First-principles data

| formula | symmetry | system | functional | remark | result |
|---|---|---|---|---|---|
| RuCp2 adsorbed on bare θ-TaN(0001), ending in Ta | - | adsorbed as the whole molecule, 1.12 per square nanometre | r2SCAN+rVV10 | the program warned about an electronic state; partly dissociated, with a bond stretched by over 18%; the surface is metastable, as it has a lower form | d_min(Ru_ads-Ta_surf) 2.59 Å; d_min(C_ads-Ta_surf) 2.25 Å; d_min(H_ads-Ta_surf) 1.98 Å; largest-magnitude change in Ru-C bond length on adsorption (signed) 0.801 Å; largest C-C bond length change upon adsorption 0.099 Å; largest-magnitude change in C-H bond length on adsorption (signed) 0.092 Å |
| bare m-ZrO₂(1̄11) surface | - | surface O atom (bonded to 3 Zr, and to Hf of the adsorbate; 0.5 Å below the adsorbate-free surface's top heavy atom) beside the adsorbed product of the step Hf(NEtMe)4 → Hf(NEtMe)3* + NEtMe*, areal coverage of 0.75 per square nanometer | PBEsol ΔSCF on r2SCAN+rVV10 geometries | its lab check passed, but had no case like this; the product may have lower forms | EB(O 1s) (adsorbate-free surface E_vac = 0, calibrated to one experimental line) 535.19 eV; O 1s binding energy shift relative to the substrate peak -0.14 eV |
| cubic RuAl | Pm3̄m | Sn-for-Al substitution | r²SCAN | - | partial charge on tin from Bader analysis 0.60 e; Sn site moment, m(Sn) 0.0 μB; trace of the relaxation volume tensor 6.6 Å3; nearest Sn–Ru separation 2.63 Å; nearest Sn–Al separation 3.02 Å |
| GaAs | F-43m | interstitial Zn at the Ga core of the 30° Shockley partial, Burgers vector 1/6⟨112⟩, line along ⟨110⟩, glide plane (111), core structure: glide set, with its core atoms paired along the line, one defect per 16.0 Å of line | HSE06 on r2SCAN geometries | the same calculation in r2SCAN missed its lab check in Si; the core shifts or is rebuilt, so it depends on the defects' spacing | defect–dislocation interaction energy at defect charge q = 0, with attraction counted as positive 1.44 eV |
| the aqueous cleavage of the Si-O bond of Si(OH)2-O in the ring Si(OH)2O(Si(OH)2O)3 (a cluster model of SiO2) by OH⁻ | - | 3 further explicit waters, etchant at 1 mol/L, associative path | ωB97M-V/SMD//B3LYP-D4 | this method missed its lab check | Gibbs free energy of activation ΔG‡ at 25 °C for the greatest climb from the reactants or any previously reached minimum 51.1 kJ/mol; log10 k (Eyring, per bond, k in s⁻¹, 25 °C, 1 M etchant) 3.8 |
| cubic TiN | Fm3̄m | Co diffusion via vacancies, on the Ti sublattice, in a pair with one Ti vacancy | PBEsol on r2SCAN geometries | not checked against measurements; activation energies built on it missed their lab check | activation energy for migration in three dimensions 3.12 eV; E_saddle,max (solute hops) − E_min (solute–vacancy pair) 1.35 eV |
| hexagonal Ta₂AlC | P6₃/mmc | interstitial W (Wᵢ) diffusion | RPBE on r2SCAN geometries | not checked against measurements | Em in the (001) plane 0.99 eV; upper bound on the 3D migration barrier 8.50 eV; solution energy at the highest saddle point, relative to bulk W 4.10 eV |
| one Ti atom on free-standing pristine monolayer 1T-HfS2 | - | at the transition state for passing through | r2SCAN+rVV10 | - | E_def of the sheet 4.14 eV |
| the gas-phase dissociative ionization e⁻ + SnMe2(NMe2) → SnMe2 + NMe2⁺ + 2 e⁻ | - | - | PBE0-D3(BJ)//ωB97X-D3(BJ) | not checked against measurements; a ground state's spin is unsure; the ion is taken intact, though it has a lower isomer | thermodynamic threshold (T = 0 K) 10.25 eV |
| gas-phase proton-transfer reaction ScCl₃ + CH₃OH → Sc(CH₃O)Cl₂ + HCl | - | - | r2SCAN-D4//ωB97X-D3(BJ) | the same calculation in ωB97M-V missed its lab check on transition metals' reaction enthalpies | enthalpy change from reactants to products at 298 K 10.8 kJ/mol |
| clean 2×1-reconstructed Si(001) surface containing rebonded SB steps | - | reaction SnH4(g) → SnH3* + H* (dissociative adsorption) at two neighbouring rebonded atoms at a step's foot (bare Si and bare Si), slab model with a 4.73 nm² lateral cell | r2SCAN+rVV10 | not checked against measurements; a structure isn't fully relaxed; the steps were kept buckled, though a level form with spins is lower in some methods | E_rxn (product vs. separated reactants) -2.75 eV |
| amorphous indium gallium zinc oxide with an atomic ratio of In:Ga:Zn = 4:2:3 | - | O atom (bonded to 2 In and 1 Ga; 2.78 Å from the defect) at an O vacancy holding one H (charge +1; as H on metal; the missing O was bonded to 3 In; nearest metals In at 2.0 Å, In at 2.2 Å, In at 2.2 Å, Ga at 3.0 Å and Zn at 3.1 Å) | LAK on r2SCAN geometries | such values missed their lab check; a learned potential made the glass | C_Q(¹⁷O) 5.62 MHz |